{"formula": "GeSi5", "sg": "P2", "case": "In substituting for Ge, 1 in 8", "xc": "r2SCAN meta-GGA", "remark": "doubtful", "substitutional energy [eV]": 1.28}
{"formula": "Y3Pd2Ga", "sg": "P4/mmm", "case": "Zr substituting for Y (8-fold site), 1 in 12", "xc": "HSE06 hybrid DFT", "remark": "doubtful: it includes the strain energy of another functional's geometry", "substitutional energy [eV]": 0.88}
{"formula": "SrLa2InN", "sg": "P2/m", "case": "Pb substituting for In, 1 in 6", "xc": "MS-B86bl", "remark": "doubtful: it includes the strain energy of another functional's geometry", "substitutional energy [eV]": -0.70}
{"formula": "C1 N1 P2 Ti4", "sg": "P-3m1, trigonal", "case": "S dopant on a P site, 1 in 8", "xc": "PET-MAD-S 1.6 (machine-learned potential)", "substitutional energy [eV]": -0.86}
{"formula": "TaNbMoMn", "sg": "P4mm", "case": "Fe substituting for Mn, 1 in 8", "xc": "GGA-PBEsol", "substitutional energy [eV]": 0.14}
{"formula": "OsCl4 (osmium tetrachloride)", "sg": "Cmmm, orthorhombic", "case": "Sb dopant on an Os site, 1 in 6", "xc": "HSE06+D3(BJ)", "remark": "doubtful: it includes the strain energy of another functional's geometry", "substitutional energy [eV]": -0.85}
{"formula": "K2 Pb1 Se4 Sn2", "sg": "C2/m, monoclinic", "case": "Sb dopant on a Sn site, 1 in 12", "xc": "HSE06 hybrid DFT", "remark": "doubtful: it includes the strain energy of another functional's geometry", "substitutional energy [eV]": 1.24}
{"formula": "Al2 Ge2 La1", "sg": "P-3m1, trigonal", "case": "Cd dopant on an Al site, 1 in 12", "xc": "PET-MAD-S 1.6 (machine-learned potential)", "substitutional energy [eV]": 0.12}
{"formula": "N4 Ti4 V1", "sg": "I4/m, tetragonal", "case": "Mo dopant on a vanadium site, 1 in 4", "xc": "MACE-MPA-0 (machine-learned potential)", "substitutional energy [eV]": 0.76}
{"formula": "Bi4 S7 Sn1", "sg": "P-3m1, trigonal", "case": "P dopant on a S site (site 2 of 4), 1 in 21", "xc": "r²SCAN+rVV10", "substitutional energy [eV]": 1.65}
{"formula": "D03 Fe3Ga", "sg": "Fm-3m, cubic", "case": "Ni dopant on a Ga site, 1 in 8", "xc": "r2SCAN meta-GGA", "substitutional energy [eV]": 0.01}
{"formula": "C5 Mo1 Ta2 Zr2", "sg": "Imm2, orthorhombic", "case": "Se dopant on a C site (site 2 of 5), 1 in 15", "xc": "HSE06 hybrid DFT", "substitutional energy [eV]": 0.95}